First-principles data

| compound | system | method | remark | result |
|---|---|---|---|---|
| rutile TiO2 supercell (8 formula units) containing 1 oxygen vacancy and 2 Al substituting for Ti | lowest arrangement found, (101) film clamped to the lattice of RuO2, space group P1, the ideal rutile cell's axes | r²SCAN+rVV10 | not checked against measurements | unit cell parameter a 4.567 Å; unit-cell edge length b 4.467 Å; length of lattice vector c 2.960 Å; formula-unit volume 30.18 Å^3; greatest deviation of any interaxial angle from 90° 1.6 deg |
| Lu-doped layered hexagonal Ga0.75Sc0.25N (2.08% of cation sites, layers held flat) | stress-free, one quasi-random Ga35Sc12LuN48 cell | DFT-r2SCAN | not checked against measurements | a lattice parameter 3.430 Å; unit-cell dimension along the c axis 4.597 Å |